SrTl gate electrode on a-HfO2 by r²SCAN with HSE06 band edges (remark: a learned potential made the glass; doubtful) → hole barrier 4.54 eV
Pm-3m ScPt3(110) on Cmc21 Bi2GeO5(110) by r²SCAN+rVV10 with HSE06 band edges (remark: this method failed a lab check: a barrier's change between two metals on one substrate) → electron barrier 0.816 eV, hole barrier 2.72 eV